## N adatom layer on the (10-15) face of ruthenium, 1.35 nm² surface supercell
optB88-vdW//rev-vdW-DF2 results
average formation energy per adsorbate at a coverage of 0.7 nm⁻², relative to gas-phase N2: -1.10 eV
average formation energy per adsorbate at a coverage of 3.0 nm⁻², relative to gas-phase N2: -0.91 eV
average formation energy per adsorbate at a coverage of 5.9 nm⁻², relative to gas-phase N2: -0.74 eV
average formation energy per adsorbate at a coverage of 8.9 nm⁻², relative to gas-phase N2: -0.49 eV
average formation energy per adsorbate at a coverage of 11.8 nm⁻², relative to gas-phase N2: -0.25 eV

## CH/W(110), 1.14 nm² surface supercell
optB88-vdW//rev-vdW-DF2 results
remark: at best metastable in rev-vdW-DF2; lies above a mixture of thinner and denser layers in rev-vdW-DF2
mean formation energy per adsorbate at 11.4 per nm², against CH4(g) and H2(g): 0.68 eV

## (10-11)-oriented, silicon-terminated hexagonal MoSi2 with an atomic nitrogen overlayer, 1.07 nm² surface supercell
RPBE//rev-vdW-DF2 results
remark: not checked against measurements
average formation energy per adsorbate at a coverage of 0.9 nm⁻², relative to gas-phase N2: -0.09 eV

## adlayer of Cp on Ni-terminated δ-Ni2Si(100) (axes b < a < c), 1.57 nm² surface supercell
r²SCAN+rVV10//rev-vdW-DF2 results
remark: not checked against measurements; at best metastable in rev-vdW-DF2; a forced packing, past saturation
mean formation energy per adsorbate at 5.1 per nm², against CH4(g) and H2(g): 6.51 eV